First-principles data

(10-10) CaCu2Zn3 surface (space group P6/mmm); RPBE (remark: relaxed again to a volume 10% larger than its try's); DFT-RPBE adsorption energy E_ads of O -1.47 eV
Ta3W13 (space group Amm2); DFT-r2SCAN; energy of hydrogen adsorption with the regularized-restored SCAN (r²SCAN) functional -1.06 eV; energy of chlorine adsorption with the regularized-restored SCAN (r²SCAN) functional -2.33 eV; r2SCAN adsorption energy of H relative to that of Cl 1.27 eV
Ag16SbSe32Y15 (space group P1); DFT-PBEsol; rigidity modulus 25 GPa; E-modulus 65 GPa
Cu2PdTi2 (space group P4/nmm); DFT-r2SCAN; rigidity modulus 68 GPa; E-modulus 178 GPa
(10-1) BiGaIn2S6 surface (space group P21/m); r²SCAN+rVV10; γ_surf 0.43 J/m^2
cadmium aluminum selenide (CdAl2Se4) (space group Fd-3m); DFT-r2SCAN; magnetic moment 0.00 Bohr magnetons per atom
PSbSiZn (space group I212121); DD-r²SCANH with spin-orbit coupling; minimum direct energy gap less the fundamental gap with the dielectric-dependent hybrid DD-r²SCANH 0.00 eV
(111) AuN2P surface (space group I-42d); DFT-r2SCAN (remark: may be polar); γ_surf 0.75 J/m^2
Ag3NbSe2Te2 (space group Cmm2); r²SCAN+rVV10; rigidity modulus 11 GPa; E-modulus 29 GPa
Ba2O6RuSc (space group Fm-3m); r²SCAN+rVV10; mass per unit volume 6.43 g/cc; decomposition energy ΔE_d (compound minus competing phases) -108 meV atom⁻¹; atomization energy per atom 6.07 eV per atom
Sc3AsS (space group Pnma), (101) surface; DFT-r2SCAN (remark: on (101), next to Sc); DFT-r2SCAN energy of side-by-side H2O dissociation products -3.89 eV
LaLiNi2Pb2 (space group P-3m1), spin-unpolarized; DFT-r2SCAN; cell volume per atom 20.8 A^3/atom
GdRhTe (space group Pnma); DFT-r2SCAN; bulk modulus 80 GPa
Ruddlesden-Popper distrontium iridium tetroxide, compare: mixture; RPBE against the same mixture relaxed again; RPBE formation energy with respect to the mixture of competing phases 19 meV atom⁻¹
TlAgCdTe3 (space group Cm), (112) surface; r²SCAN+rVV10; γ_surf 0.36 J/m^2
Hf3Ni3Zn2 (space group P63/mcm); DFT-r2SCAN; cell volume per atom 15.2 A^3/atom
Fe7Ga (space group P4/mmm), elements: metals; DFT-r2SCAN; minimum site-exchange energy of two unlike atoms -0.09 eV
O32VW7Zn16 (space group C2); r²SCAN+U; bulk modulus 92 GPa
InLa4Te3 (space group I4/mmm); r²SCAN+rVV10; magnetic moment 0.00 Bohr magnetons per atom
GeSi2O6 (space group Ibam); DFT-r2SCAN; mass per unit volume 2.86 g/cc; decomposition energy ΔE_d (compound minus competing phases) 43 meV atom⁻¹; atomization energy per atom 5.94 eV per atom
spinel cadmium gallium oxide (space group Fd-3m); DFT-r2SCAN; bulk modulus 182 GPa
Sc5HfRh6 (space group Cmmm); DFT-r2SCAN; mass per unit volume 8.46 g/cc; decomposition energy ΔE_d (compound minus competing phases) 0 meV atom⁻¹; atomization energy per atom 5.98 eV per atom; DOS(E_F) 0.49 per eV per atom
Ca9O2Sn3 (space group P4/mmm); r²SCAN+rVV10; magnetic moment 0.00 Bohr magnetons per atom
CdF4In2 (space group I4/mmm); DFT-HSE06; calculated min. direct gap 3.50 eV